DFT results

Within r2SCAN+U, Ba2Ni3F10 in C2/m, #12 is found to have a b-axis electron effective mass of 6.0 m₀, a m_e* at 25° from [101] of 30 m₀ and a m_e* at 22° from [10−1] of 47 m₀.

Na2SnGeCl6 in R3, #146 was studied in r2SCAN+rVV10, where its V_zz at the Sn nucleus equals -13.5 ×10²¹ V/m², its asymmetry parameter of the electric field gradient at Sn equals 0.00, its V_zz at the Ge nucleus equals -7.53 ×10²¹ V/m², its asymmetry parameter of the electric field gradient at Ge equals 0.00, its unsigned quadrupole coupling constant (QCC) of Ge equals 35.7 MHz and its frequency of the uppermost Ge NQR line equals 5.95 MHz.

Within r²SCAN, LaMoB3 in P2_1/m, #11 is found to have a ratio of absorption cross-section to particle volume for a small sphere suspended in water at wavelengths of 400 to 700 nm of 14 μm²/μm³ and a ratio of absorption cross-section to particle volume for a small sphere suspended in water at wavelengths of 700 to 1350 nm of 4.9 μm²/μm³.

Sc6MnAl2 in P-62m was studied in r²SCAN, where its saturation magnetic polarisation J_s equals 0.064 T and its electron spin polarisation at ε_F equals -15 %.

Within r²SCAN, Ca2HgF6 in Immm, #71 is found to have an electron band mass of 0.73 m₀.

Within r2SCAN+U, Sr3FeMoO7 in I4mm is found to have an electron mass m* in the basal (ab) plane of 5.6 m₀ and an electron m* (∥ c) of 30 m₀.

PdP2O7 in P2_1/c, #14 was studied in r2SCAN with spin–orbit coupling, where its SOC-induced valence-band spin splitting equals 0.00 meV, its valence-band linear Rashba/Dresselhaus spin-splitting coefficient equals 0.00 eV Å, its SOC-induced conduction-band spin splitting equals 0.00 meV and its spin-splitting strength α in the conduction band equals 0.00 eV Å.

Within r2SCAN+rVV10 shifted to the HSE06 gap, BaInSb in P3m1, #156 is found to have a calculated blueshift of the absorption onset from the bandgap of 0.21 eV, an E_onset (direct absorption, α = 10/μm) of 0.88 eV, a linear absorption coefficient (direct transitions, 589 nm) of 35 per μm and a theoretical maximum power conversion efficiency of a 0.5 μm thick solar cell from direct absorption of 17.1 %.

Sc4SeS4 in C2/m, #12 was studied in r²SCAN, where its reflection dip wavelength λ_dip equals 590 nm and its reflectance at the dip minimum equals 10 %.

Within r²SCAN, TlCrO4 in Pnma is found to have an energy offset between the first and second valence bands of 0.00 eV.

Ti5WFe4 in P4/mmm, #123 was studied in r²SCAN, where its shear modulus equals 94.5 GPa, its E equals 246 GPa, its ν equals 0.30, its ρ equals 8.03 g/cm^3, its incompressibility K equals 204 GPa and its A^U equals 0.09.

Within r²SCAN, the 121Sb Mössbauer spectrum of Ti5CuSb2 in I4/mcm is found to have a Sb IS vs. InSb of 2.25 mm/s, an electric quadrupole interaction parameter eQV_zz for antimony of -5.26 mm/s, a V_zz at the Sb nucleus of 12.0 ×10²¹ V/m² and an asymmetry parameter of the electric field gradient at Sb of 0.81.